{"compound": "K₄Na₂SbBi", "space_group": "P6̄m2, #187", "method": "GW (G0W0 from HSE06)", "theoretical smallest direct gap [eV]": 0.908}
{"compound": "cesium rubidium copper antimonide Cs₄RbCuSb₂", "space_group": "R3̄m, #166", "system": "+2% [11̄00] uniaxial strain, lateral dimensions fixed", "method": "HSE06 hybrid DFT", "mean NN distance [angstrom]": 3.380, "shortest Sb–X distance (X in the first shell) [angstrom]": 2.523, "longest Sb bond length in the first coordination shell [angstrom]": 2.523}
{"compound": "sodium silver arsenide Na₃Ag₃As₂", "space_group": "R3̄m, #166", "method": "Hartree-Fock", "median optical excitation energy [eV]": 8.295}
{"compound": "barium iridium rhodium oxide BaIrRhO₆", "space_group": "P3̄1c, #163", "method": "MACE-MPA-0 (machine-learned potential)", "speed of sound (shear waves, polycrystal) [km s⁻¹]": 2.114, "Θ_D (elastic) [K]": 282.0}